Simulation summary

compound	space group	functional	remark	formation enthalpy [eV per atom]
Li6In5Ga	P3m1	PBEsol	doubtful: it includes the strain energy of another functional's geometry	-0.30